Simulation summary

formula	case	theory	remark	result
oxygen vacancy in 1:4:1 amorphous In-Ga-Zn oxide (In:Ga:Zn cation ratio)	-	DD-PBE0	a learned potential made the glass; not checked against measurements; some of its traps are shallow in r2SCAN, and may ionise in a larger cell	standard deviation over sites of the transition level (+2/0) 0.37 eV; standard deviation over sites of the transition level (+2/0, after any downhill hop at each charge) 0.36 eV; standard deviation over sites of the transition level (+2/0, with both charges kept at one site) 0.37 eV
pristine Cu(100) surface	etch step HF(g) → F (on 2 Cu) + H (on 2 Cu) (HF breaking its H-F bond), 1.01 nm² cell	RPBE//r²SCAN+rVV10	not checked against measurements	activation barrier (from the adsorbed state) 0.78 eV; transition-state energy (relative to the separated reactants) 0.81 eV; reverse barrier 0.76 eV; overall barrier (largest rise from any state to a later one) 0.81 eV